Calculated properties

In at the Si position (In_Si) in 4H-SiC (4H polytype, charge 0, spin 1/2, on the hexagonal site of Si, about C1 symmetry, nucleus: C with 4 Si at 1.88 to 1.89 Å, 5.93 Å from the atom with the most spin) was studied in hybrid DFT (HSE06), where its A(¹³C) principal value (smallest in magnitude) equals -0.98 MHz, its intermediate-magnitude principal value of the ¹³C hyperfine tensor equals -1.07 MHz, its largest-magnitude principal component of the carbon-13 HFC tensor equals 26.0 MHz and its core contribution to A_iso(¹³C) equals -10.3 MHz.